Calculations on In3ScSi4O14 (No. 166) with rSCAN (remark: doubtful: the cell and its end members may not have kept one structure) yield an energy of mixing from In2Si2O7 and Sc2Si2O7 in the Fd-3m structure of 7.198 meV/atom. With vdW-DF, we obtain for ScInSi2O7 (Imma) (remark: doubtful: it includes the strain energy of another functional's geometry) an energy of mixing from In2Si2O7 and Sc2Si2O7 in the Fd-3m structure of 10.69 meV/atom.